According to r2SCAN+rVV10, a lone W adatom on the Pt-alloyed Al(111) surface, with Pt in 25% of top-layer sites (remark: the adatom is metastable, as it's lower once it enters or rearranges the surface; the added element's arrangement is assumed) has an energy change on exchange with a surface atom of -2.893 eV.